DD-r²SCAN run on 4H-SiC, Cl-Sc pair (Cl_C–Sc_Si), global-minimum configuration found for each charge state (remark: not checked against measurements) finished: trace of the relaxation volume tensor for q = +1, EF at the VBM = 19.7 Å^3, ΔV_rel (q = +1, EF = EC) = 20.2 Å^3, change in formation energy per unit tensile biaxial strain in the (001) plane for charge state +1 with the Fermi level at the valence band maximum = -726 meV/%, lowest slope of formation energy vs. tensile strain among defect orientations, uniaxial stress along [100], charge +1, Fermi level at the valence band maximum = -294 meV/%, maximum strain derivative of the defect formation energy over orientations, uniaxial tension along [100], charge state +1, Fermi level at the VBM = -280 meV/%
DD-r²SCAN run on α-Al2O3 [R-3c], Ca on Al's site next to Cl on O's site, in its lowest form at each charge (remark: not checked against measurements) finished: trace of the relaxation volume tensor for q = +2, EF at the VBM = 24.1 Å^3, ΔV_rel (q = +2, EF = EC) = 40.2 Å^3
DD-r²SCAN run on HfO2 [Pca21, orthorhombic], La-Y pair (La_Hf–Y_Hf), global-minimum configuration found for each charge state (remark: not checked against measurements) finished: relaxation volume in charge state 0 = 20.0 Å^3, slope of the defect formation energy versus biaxial strain in the (001) plane (tensile positive) for charge state 0 = -359 meV/%, ∂E_form/∂ε for [100] uniaxial loading with free lateral relaxation, tensile strain positive, charge 0 = -115 meV/%